DFT (r2SCAN) gives a neutral Pt vacancy in YPtAu2 in I-4m2 (36-atom cell) a mean outward relaxation of the nearest neighbours around the defect of -0.015 Å and a displacement d_max of the most displaced host atom of 0.081 Å.
DFT (r2SCAN) gives Vac_In⁰ in Ge1 In1 Ni1 in F4̄3m (24-atom cell) a mean outward relaxation of the nearest neighbours around the defect of -0.089 Å and a displacement d_max of the most displaced host atom of 0.089 Å.